Simulation summary

Crystal & Symmetry & Case & Method & Remark & Result \\
\hline
CuBSeS & Cc & negative charge carriers (e⁻) & HSE06 + SOC & - & peak thermoelectric power factor per relaxation time at room temperature 7.9 ×10¹⁰ W/(m K² s); peak thermoelectric power factor per relaxation time at 600 K 25 ×10¹⁰ W/(m K² s); peak thermoelectric power factor per relaxation time at 900 K 45 ×10¹⁰ W/(m K² s) \\
wurtz-stannite Cu$_{2}$MgSiS$_{4}$ & - & - & r2SCAN & - & mean Cu on-site force constant 64 N/m; mean Mg on-site force constant 102 N/m; mean Si on-site force constant 289 N/m; mean S on-site force constant 170 N/m \\
NaTiO(PO$_{4}$) & P2$_{1}$/c & - & r2SCAN & without LO-TO splitting & ω$_{max}$(Γ) 1137 cm^-1 \\
SrMn(BO$_{3}$)$_{2}$ & R$\bar{3}$ & temperature: 600 K & r²SCAN+U & - & lattice thermal conductivity κ$_{L}$ in the a direction 5.5 W/(m·K); κ$_{lat}$ (b axis) 5.5 W/(m·K); lattice thermal conductivity κ$_{l}$ in the c direction 2.8 W/(m·K) \\
double perovskite Ca$_{2}$NiWO$_{6}$ & - & temperature: 300 K & r²SCAN+U & - & frequency at which the normalised accumulated lattice thermal conductivity reaches 50% 70 cm^-1; frequency at which the normalised accumulated lattice thermal conductivity reaches 90% 202 cm^-1 \\
SrVMoO6 & P1 & - & r²SCAN+U and HSE06 & signs depend on the cell's orientation & piezoelectric strain tensor component d$_{11}$ 1.4 pC/N; piezoelectric strain tensor component d$_{12}$ -0.8 pC/N; piezoelectric strain tensor component d$_{13}$ -3.5 pC/N; piezoelectric strain tensor component d$_{14}$ -1.4 pC/N; piezoelectric strain tensor component d$_{15}$ 4.3 pC/N; piezoelectric strain tensor component d$_{16}$ -2.5 pC/N \\
AgAuAl$_{2}$O$_{4}$ & P$\bar{6}$m2 & temperature: 300 K & r2SCAN & - & a-axis lattice thermal conductivity of a single 100 nm grain 30 W/(m·K); lattice thermal conductivity along the b axis within a single 100 nm grain 30 W/(m·K); single-grain lattice thermal conductivity κ$_{l}$ (c axis, 100 nm grain) 10 W/(m·K) \\
In$_{2}$ZrBr$_{6}$ & P4/mnc & hole transport & r²SCAN + SOC & - & Seebeck coefficient (1e+18 cm⁻³ doping, 900 K) 730 μV/K; Seebeck coefficient (1e+19 cm⁻³ doping, 900 K) 532 μV/K; Seebeck coefficient (1e+20 cm⁻³ doping, 900 K) 335 μV/K; Seebeck coefficient (1e+21 cm⁻³ doping, 900 K) 147 μV/K \\
Cu2WTe4 & P-42m & at 600 K & r²SCAN+rVV10 & - & κ$_{L}$ 1.5 W/(m·K); lattice contribution to thermal conductivity in the isotopically pure limit 1.5 W/(m·K); lattice thermal conductivity of a polycrystal with 100 nm grains 1.1 W/(m·K); phononic thermal diffusivity 1.0 mm²/s; C$_{V}$/V 1.45 MJ/(m³ K); heat-capacity-weighted anharmonic linewidth (% of frequency) 2.8 \\
Mg2ZnTe3 & Cc & holes & HSE06 + SOC & - & Seebeck coefficient (1e+18 cm⁻³ doping, 900 K) 662 μV/K; Seebeck coefficient (1e+19 cm⁻³ doping, 900 K) 464 μV/K; Seebeck coefficient (1e+20 cm⁻³ doping, 900 K) 269 μV/K; Seebeck coefficient (1e+21 cm⁻³ doping, 900 K) 101 μV/K \\
GeSiAsP & P3m1 & - & r²SCAN+rVV10 & - & one-dimensional r.m.s. amplitude of vibration of germanium atoms at 298 K 0.100 angstrom; one-dimensional r.m.s. amplitude of vibration of silicon atoms at 298 K 0.097 angstrom; one-dimensional r.m.s. amplitude of vibration of arsenic atoms at 298 K 0.102 angstrom; one-dimensional r.m.s. amplitude of vibration of phosphorus atoms at 298 K 0.098 angstrom \\
thortveitite-type In$_{2}$Si$_{2}$O$_{7}$ & - & negative charge carriers (e⁻) & r²SCAN + SOC & - & peak thermoelectric power factor per relaxation time at room temperature 2.6 ×10¹⁰ W/(m K² s); peak thermoelectric power factor per relaxation time at 600 K 7.1 ×10¹⁰ W/(m K² s); peak thermoelectric power factor per relaxation time at 900 K 13 ×10¹⁰ W/(m K² s) \\
Ag$_{4}$Bi$_{3}$InS$_{8}$ & R$\bar{3}$m & negative charge carriers (e⁻) & r²SCAN + SOC & The undoped crystal's own electrons and holes change the coefficient by 10 μV/K or more up to 10²⁰ per cm³ at 300 K, up to 10²⁰ at 600 K and up to 10²⁰ at 900 K, and the second set's often at heavier doping and lower temperature too. Those values, of which some even have their sign reversed, hang on the overlap, and on giving electrons and holes the same relaxation time. r2SCAN can close a real gap. HSE06 gives these bands a gap of 0.06 eV & Seebeck coefficient (1e+18 cm⁻³ doping, 600 K) 50 μV/K; Seebeck coefficient (1e+19 cm⁻³ doping, 600 K) 45 μV/K; Seebeck coefficient (1e+20 cm⁻³ doping, 600 K) -10 μV/K \\
La$_{2}$O$_{2}$Te & P6$_{3}$/mmc & - & r2SCAN & - & La-projected ⟨ω$_{ph}$⟩ 130 cm^-1; O-projected ⟨ω$_{ph}$⟩ 320 cm^-1; Te-projected ⟨ω$_{ph}$⟩ 105 cm^-1 \\
Ba$_{3}$ZrSn$_{2}$O$_{9}$ & P$\bar{3}$m1 & temperature: 600 K & r2SCAN & - & frequency at which the normalised accumulated lattice thermal conductivity reaches 50% 77 cm^-1; frequency at which the normalised accumulated lattice thermal conductivity reaches 90% 277 cm^-1 \\
SrZnOTe & P63mc & holes & r²SCAN + SOC & - & peak thermoelectric power factor per relaxation time at room temperature 5.6 ×10¹⁰ W/(m K² s); peak thermoelectric power factor per relaxation time at 600 K 12 ×10¹⁰ W/(m K² s); peak thermoelectric power factor per relaxation time at 900 K 19 ×10¹⁰ W/(m K² s) \\